DFT results

r2SCAN run on Pd2Ag5 (space group P-1), neutral Ag vacancy (next to 6 Ag and 6 Pd), 28-atom cell finished: mean radial displacement of the defect's first coordination shell (positive outward) = -0.036 Å, largest atomic shift in the host crystal = 0.086 Å
r2SCAN run on C₃In₂N₃Zr₈ (space group P3̄m1, #164), V(C)⁰ center (site 2 of 2), 48-atom cell finished: mean radial displacement of the defect's first coordination shell (positive outward) = 0.071 Å, largest atomic shift in the host crystal = 0.086 Å
r2SCAN run on AgPdSc (space group Cmcm, #63), V(Ag)⁰ center, 36-atom cell finished: mean radial displacement of the defect's first coordination shell (positive outward) = -0.045 Å, largest atomic shift in the host crystal = 0.174 Å
r2SCAN run on BiIrY (space group P31m, #157), V(Ir)⁰ center (next to 3 Bi and 6 Y), 27-atom cell finished: mean radial displacement of the defect's first coordination shell (positive outward) = 0.035 Å, largest atomic shift in the host crystal = 0.144 Å